NiBa3O4 (R-3c)
functional: r2SCAN0
net μ_spin per cell: 8 Bohr magnetons
maximum site-projected spin moment: 1.626 Bohr magnetons

lithium hypomanganate (Pmn2_1), F substitutional on O (site 1 of 3), with 6.25% fluorine
functional: r²SCAN
net μ_spin per cell: 9 Bohr magnetons
maximum site-projected spin moment: 2.421 Bohr magnetons

Ga3Al2N4P (Cm), Mg substituting for Al (site 1 of 2), 1 in 6
functional: LDA
remark: doubtful
net μ_spin per cell: 0.000 Bohr magnetons
maximum site-projected spin moment: 0.000 Bohr magnetons

SrHgAs2O7 (P-1), Ag substituting for Hg, 1 in 4
functional: mTASK
net μ_spin per cell: 0.998 Bohr magnetons
maximum site-projected spin moment: 0.507 Bohr magnetons

InNaK2Sb2 (Cmce), Pb substitutional on In, 1 in every 4 substituted
functional: PBEsol
remark: doubtful
net μ_spin per cell: 0.310 Bohr magnetons
maximum site-projected spin moment: 0.029 Bohr magnetons

Pb3SnSe2Te2 (P4mm), neutral Te vacancy (next to 6 Pb), 32-atom cell
functional: HSE06
remark: doubtful
net μ_spin per cell: 0.500 Bohr magnetons
maximum site-projected spin moment: 0.109 Bohr magnetons

lithium azide (C2/m), Mg substitutional on Li, 1 in every 12 substituted
functional: PBEsol
remark: doubtful
net μ_spin per cell: 0.328 Bohr magnetons
maximum site-projected spin moment: 0.015 Bohr magnetons

Cd5ZnSe6 (P3m1), neutral Zn-on-Se antisite (site 5 of 6), 36-atom cell
functional: HLE16
net μ_spin per cell: 1.993 Bohr magnetons
maximum site-projected spin moment: 0.232 Bohr magnetons